Computed values

1. a-SiO$_{2}$ with a surface OH coverage of 4.1 per nm², reaction O-H* + RuO4 → O-RuO3(OH)* at a full inhibitor layer of acetic acid (bound by AcOH + OH* → C2H3O2* + H2O; 3.4 per nm²), less one molecule per cell,, 1.45 nm² periodic slab model: r2SCAN+rVV10 (remark: not checked against measurements; one patch of a glass that a learned potential made; the slab has a lower form) transition-state energy referenced to the reactants at infinite separation 0.80 eV, E$_{a}$ from the adsorbed state 1.35 eV, ΔE$_{TS}$, inhibited minus uninhibited surface, each at its best site 0.16 eV, ΔE$_{r}$ for forming the adsorbed products from the non-interacting reactants 0.56 eV
2. amorphous Si$_{3}$N$_{4}$, surface groups: 4.3 NH$_{2}$/nm² + 4.3 NH/nm², reaction N-H* + Ru(PhEt)(Et-chd) → N-Ru(Et-chd)(PhEt·H)* (Ru(PhEt)(Et-chd) = (1-ethyl-1,4-cyclohexadiene)(ethylbenzene)ruthenium) at a full inhibitor layer of acetic acid (bound by AcOH + NH2* → C2H3O2* + NH3; 4.3 per nm²), less one molecule per cell,, 1.16 nm² periodic slab model: optB88-vdW//r2SCAN+rVV10 (remark: not checked against measurements; a spectator ligand has slipped on or left its metal; an unconfirmed saddle; its edge-sharing tetrahedra may be unusually reactive; one patch of a glass that a learned potential made; the slab has a lower form) transition-state energy referenced to the reactants at infinite separation 1.33 eV, ΔE$_{TS}$, inhibited minus uninhibited surface, each at its best site 0.61 eV
3. a-Al$_{2}$O$_{3}$ with a surface OH coverage of 7.2 per nm², reaction [C6H6N]* + MoO2Br2 → Br* + [C6H6N]MoO2Br at a full inhibitor layer of aniline (bound by aniline + OH* → C6H6N* + H2O; 4.5 per nm²), 1.11 nm² periodic slab model: optB88-vdW//r2SCAN+rVV10 (remark: not checked against measurements; from a constrained structure, not a true saddle; one patch of a glass that a learned potential made; the slab has a lower form; the top may be a constrained point on the way into the layer) transition-state energy referenced to the reactants at infinite separation 1.17 eV
4. bare Ru(0001), reaction Hf(OtBu)4 → C16H35HfO4* + H* (by C-H scission; Hf(OtBu)4 = tetrakis(tert-butoxo)hafnium) at a full inhibitor layer of (dimethylamino)trimethylsilane (bound by SiMe3(NMe2) → SiC5H14N* + ½ H2; 1.9 per nm²), less one molecule per cell,, 1.57 nm² cell: rev-vdW-DF2//r2SCAN+rVV10 (remark: not checked against measurements; an unconfirmed saddle; the inhibitors move aside, over an unknown barrier) transition-state energy referenced to the reactants at infinite separation -0.30 eV, E$_{a}$ from the adsorbed state 0.66 eV, ΔE$_{TS}$, inhibited minus uninhibited surface, each at its best site 1.24 eV
5. bare (110) face of molybdenum, reaction Ru(EtCp)2 → Ru(EtCp)* + EtCp* (Ru(EtCp)2 = bis(ethylcyclopentadienyl)ruthenium), 1.12 nm² periodic slab model: r2SCAN+rVV10 (remark: this method missed its lab check on barriers; a higher saddle may lie on the way; crowded by its periodic images) transition-state energy referenced to the reactants at infinite separation -2.48 eV
6. a-HfO$_{2}$ with a surface OH coverage of 6.7 per nm², reaction O-H* + HfCp(NMe2)3 → O-Hf(C5H5)(NMe2)2* + HNMe2 (HfCp(NMe2)3 = (cyclopentadienyl)tris(dimethylamido)hafnium) at a full inhibitor layer of benzenethiol (bound by PhSH + OH* → C6H5S* + H2O; 4.2 per nm²), 1.19 nm² periodic slab model: HSE06-D3(BJ)//r2SCAN+rVV10 (remark: not checked against measurements; a higher saddle may lie on the way; a surface atom is drawn up, over an unknown barrier; an unconfirmed saddle; one patch of a glass that a learned potential made) transition-state energy referenced to the reactants at infinite separation 2.51 eV, E$_{a}$ from the adsorbed state 3.40 eV, ΔE$_{TS}$, inhibited minus uninhibited surface, each at its best site 4.26 eV
7. pristine (100) surface of TiN, reaction HexSH → C6H13S* + H* (by S-H scission, with the H going to the surface's N; HexSH = hexanethiol), 1.16 nm² periodic slab model: optB88-vdW//r2SCAN+rVV10 (remark: r2SCAN+rVV10 missed its lab check on barriers) transition-state energy referenced to the reactants at infinite separation -1.00 eV
8. bare W(110), reaction [S]* + AlMe2(OiPr) → Me* + [S]AlMe(OiPr)* (AlMe2(OiPr) = isopropoxodimethylaluminium) at a full inhibitor layer of butanethiol (bound by BuSH → C4H9* + S* + ½ H2; 2.7 per nm²), 1.48 nm² cell: optB88-vdW//r2SCAN+rVV10 (remark: not checked against measurements; an unconfirmed saddle) transition-state energy referenced to the reactants at infinite separation 0.04 eV, E$_{a}$ from the adsorbed state 0.84 eV